- Ruddlesden-Popper Sr3Ti2O7 with 1 La for Sr and 1 Al for Ti in 2 formula units, lowest arrangement found, stress-free, space group Amm2: r²SCAN+rVV10 (remark: not checked against measurements) effective CN of Sr atoms 10.0, greatest distance of any Sr atom from its ideal site 0.05 Å, mean bond distance around Ti 1.943 Å, shortest bond distance involving titanium 1.888 Å, effective CN of Ti atoms 5.8, greatest distance of any Ti atom from its ideal site 0.07 Å
- vacancy-compensated Sr-doped Pca2₁ HfO2, Sr on 3.12% of cation sites and vacancies on 1.56% of O sites, stress-free, one quasi-random Hf31SrO63 cell: r²SCAN+rVV10 average effective coordination number of Sr 6.3, mean bond length around Sr 2.435 Å, average effective coordination number of Hf 6.7, mean bond length around Hf 2.128 Å, average effective coordination number of O 3.4, mean bond length around O 2.129 Å
- monoclinic P21/c HfO2 with 3.12% cation-site Sr doping and 1.56% of O sites vacant for charge compensation, clamped to the polar phase's (111) plane at +2% biaxial strain, in its own lowest orientation, one quasi-random Hf31SrO63 cell: r²SCAN+rVV10 average effective coordination number of Sr 5.7, mean bond length around Sr 2.409 Å, average effective coordination number of Hf 6.6, mean bond length around Hf 2.121 Å, average effective coordination number of O 3.3, mean bond length around O 2.121 Å
- vacancy-compensated Sr-doped Pca2₁ ZrO2, Sr on 3.12% of cation sites and vacancies on 1.56% of O sites, (111) film at -3% biaxial strain, one quasi-random Zr31SrO63 cell: r²SCAN+rVV10 average effective coordination number of Sr 6.3, mean bond length around Sr 2.422 Å, average effective coordination number of Zr 6.6, mean bond length around Zr 2.122 Å, average effective coordination number of O 3.3, mean bond length around O 2.123 Å